Computed values

Within r²SCAN, hexagonal Zr4Ta3 (space group P6/mmm, hexagonal) is found to have a computed E_gap with SO coupling of 0.00 eV.